First-principles data

AlTaO4 (#115), under 4.5 GPa / DFT (PBEsol) / (V − V_0)/V_0 -2.130 %
Lu2Ge2O5 (#164), under 4 GPa / DFT (PBE) / (V − V_0)/V_0 -9.917 %